{"formula": "Ge1 Mn1 S4", "sg": "C2/m, no. 12", "xc": "rVV10", "bulk modulus [GPa]": 45}